## NH₂N* → NH₂* + N* on Ir(111)
harmonic transition-state theory on r2SCAN+rVV10//rev-vdW-DF2 results
remark: the same calculation in rev-vdW-DF2 missed its lab check on barriers
log10 of the forward rate constant in s⁻¹ (200 °C): 6.8
log10 of the forward rate constant in s⁻¹ (300 °C): 7.8
log10 of the forward rate constant in s⁻¹ (400 °C): 8.6
log10 of the backward rate constant in s⁻¹ (300 °C, per site at unit coverages): -2.5